- cubic TiCo₂Bi (Fm-3m, cubic), in the TiCo₂Sn lattice: LDA net magnetic moment μ 0.00 μ_B/atom
- cubic perovskite PbTiO₃, input space group Pmmm, No. 47: HSE06 computed minimum direct band gap 2.731 eV
- rhombohedral BiGaN₂ (R-3m, rhombohedral): optB86b-vdW electronic density of states near the Fermi level (within about 0.2 eV) 0.075 states/eV per atom
- trigonal Bi₈Se₃Te (P3m1, trigonal): PBE+D3(BJ) atomic volume 31.0 Å^3/atom
- orthorhombic Sr₂ZrTiO₆ (Pmm2, orthorhombic), at p = 6 GPa: PBEsol atomic volume 12.7 Å^3/atom
- tetragonal MoO₂: r2SCAN+D3(BJ) formation energy per atom -2.07 eV atom⁻¹; vs observed: formation enthalpy -130 kcal/mol, or -1.879 eV/atom (tetragonal, TiO2 type, 298 K)
- normal spinel Zn₂SnO₄: SevenNet-0+D3(BJ) (machine-learned potential) atomic volume 11.8 Å^3/atom
- rhombohedral InGa₃PSb₃ (R3m, rhombohedral): WC (remark: doubtful) electronic density of states near the Fermi level (within about 0.2 eV) 0.033 states/eV per atom